Simulation summary

* TiTaNb2C3 (space group R3m, rhombohedral), (11-20) face, 4.7 Å film: r²SCAN work function 3.7 eV
* SrPd2ZnAl (space group I-4m2, tetragonal), (100) face, 8.3 Å film: OFR2 work function 3.7 eV
* MgPd2As, (001) film, about 8 Å thick (on the ordered crystal's own axes), with Cd for the outermost Mg: r²SCAN work function 4.7 eV
* V3Ru (space group Fm-3m, cubic), (110) face, 4.2 Å film: HISS work function 4.6 eV
* TaWReS6, arsenic substitutional on sulfur (next to 1 Re and 2 W) in a sheet, 1 in 30: HSE work function 5.9 eV
* LaCoPO (space group P4/nmm), (100) surface, 5.8 Å film: GGA-PBEsol work function 3.4 eV
* Ta2Se3 (space group P21/m, monoclinic), (110) face, 8.9 Å film: GGA-PBEsol work function 3.6 eV
* Ti2In (space group Cmcm, orthorhombic), (010) face, 14.4 Å film: HSEsol work function 4.3 eV
* orthorhombic dichromium boride, (010) face, 5.5 Å film: GGA-PBEsol work function 4.1 eV; vs measured: Cr2B (Fddd): work function 2.46 eV (extrapolated to 0 K from linear high-temperature dependence)
* Zr2NiP2 (space group P63/mmc, hexagonal), (10-10) face, 13.0 Å film: r²SCAN work function 3.7 eV
* Nb2VSi2 (space group P4/mbm, tetragonal), (101) face, 12.4 Å film: GGA-PBEsol work function 4.0 eV
* ZrCrGe (space group P-62m, hexagonal), (10-10) face, 11.7 Å film: r²SCAN (remark: doubtful) work function 3.8 eV